ωB97X-D3(BJ) run on VOCl3 + HI → VOCl2I + HCl TS (protolysis, gas phase), on the singlet surface finished: length of the breaking V–Cl bond = 2.37 Å, Mayer bond order of the breaking V–Cl bond = 0.74, length of the breaking H–I bond = 1.76 Å, Mayer bond order of the breaking H–I bond = 0.63, V-I distance (forming bond) = 2.80 Å, forming-bond V-I Mayer BO = 0.67
ωB97X-D3(BJ) run on product complex of the gas-phase ligand exchange VOCl3 + Al(N(CH3)2)3 → VO(N(CH3)2)Cl2 + Al(N(CH3)2)2Cl, singlet state finished: r(V–Cl) of the scissile bond = 4.63 Å, Mayer bond index of the V-Cl bond that the reaction cleaves = 0.00, r(Al–N) of the scissile bond = 1.93 Å, Mayer bond index of the Al-N bond that the reaction cleaves = 0.62, V–N separation for the bond created by the reaction = 2.07 Å, Mayer bond order (MBO) of the V–N bond created during the reaction = 0.67